Q: What does LAK give for a two-dimensional (2D) nanosheet of GeBiSbTe₃Se (remark: doubtful: the cell and its end members may not have kept one structure)?
A: The energy of mixing from GeBiSbTe4 and GeBiSbSe4 as such sheets is 7.078 meV/atom.

Q: What does PW91 give for a sheet of GeBiSbTe2Se2 (remark: doubtful: it includes the strain energy of another functional's geometry)?
A: The energy of mixing from GeBiSbTe4 and GeBiSbSe4 as such sheets is 19.03 meV/atom.